Simulation summary

When a (100)-oriented surface of AsBiSr3 [Pmmn, #59] (d_slab = 7.2 Å) is calculated with DFT-HSE06, the ionization energy is 4.0 eV.
We ran DFT-r2SCAN on a (100)-oriented surface of Cl4FeLi [I-4, #82] (d_slab = 11.1 Å) and found that its ionization energy is 8.2 eV.
We ran DFT-HSE06 on a (11-20)-oriented surface of As2Cs4Zn [R-3m, #166] (d_slab = 12.3 Å) and found that its ionization energy is 2.5 eV.
When the (11-20) surface of Li2TiN2 [P-3m1] (9.1 Å film) is calculated with HSE12s, the ionization energy is 4.3 eV.
We ran DFT-HSE06 on a (11-20)-oriented surface of AsAuHLa [P3m1, #156] (d_slab = 10.8 Å) and found that its ionization energy is 4.2 eV.
We ran DFT-PBEsol on the (101) surface of Pb2SSe [I41/amd] (10.7 Å film) and found that its ionization energy is 4.5 eV.
We ran DFT-r2SCAN on a sheet of Pd2GeO6 and found that its ionization energy is 8.3 eV.
We ran DFT (LDA) on the (11-20) surface of InGaAl3P5 [R3m] (3.9 Å film) and found that its ionization energy is 5.9 eV.
We ran HSE12 on a neutral Mn-on-Cr antisite in a sheet of Cr2MnO8 (periodic cell with 33 atoms) and found that its ionization energy is 9.4 eV.
When a (110)-oriented surface of ordered Mg0.5Zn0.5Te [I-42d, #122] (d_slab = 20.0 Å) is calculated with DFT-HSE06, the ionization energy is 6.0 eV.
We ran HSE06+D3 on a 2D sheet of Ge2PtSe2Te2 [C2/m, #12] (3 layers thick) and found that its ionization energy is 5.6 eV.
When a 2D sheet of CrO5P [P4/n, #85] (2 layers thick) is calculated with r2SCAN+rVV10, the ionization energy is 7.7 eV.
We ran HISS on a (100)-oriented surface of Mg4MnSTe4 [I-4, #82] (d_slab = 4.9 Å) and found that its ionization energy is 6.3 eV.
When a (10-11)-oriented surface of As2O6Ra [P-31m, #162] (d_slab = 10.4 Å) is calculated with DFT-HSE06, the ionization energy is 7.7 eV.
When a (100)-oriented surface of ordered In0.8Ga0.2As [I-4m2, #119] (d_slab = 4.2 Å) is calculated with DFT (LDA), the ionization energy is 5.2 eV.
When the (100) surface of Cs2HfCl4Br2 [C2/m] (6.4 Å film) is calculated with DFT-HSE06, the ionization energy is 6.8 eV.
When a 2D sheet of S4SnTe is calculated with rMS-RPBEl, the ionization energy is 5.9 eV.
When a (100)-oriented surface of F2OPb2 [P4_2/nmc, #137] (d_slab = 12.3 Å) is calculated with DFT (LDA), the ionization energy is 6.8 eV.
We ran DFT-HSE06 on a (11-20)-oriented surface of AgInSeTe [R3m, #160] (d_slab = 4.4 Å) and found that its ionization energy is 6.2 eV.
We ran DFT-r2SCAN on a 2D sheet of BiInS and found that its ionization energy is 5.0 eV.
We ran optPBE-vdW on a (001)-oriented surface of Cs2Se4TlV [I-42m, #121] (d_slab = 11.5 Å) and found that its ionization energy is 4.9 eV.
We ran DFT-PBEsol on a (10-10)-oriented surface of BRbS2 [R-3c, #167] (d_slab = 7.6 Å) and found that its ionization energy is 4.7 eV.
We ran HSEsol+SOC on a (010)-oriented surface of AgBi2FS3 [P2_1/m, #11] (d_slab = 7.9 Å) and found that its ionization energy is 5.8 eV.
We ran N12 on a (010)-oriented film of YbF3 (ytterbium(III) fluoride) (slab thickness of about 10 Å) (remark: 4f levels left out) and found that its ionization energy is 9.4 eV.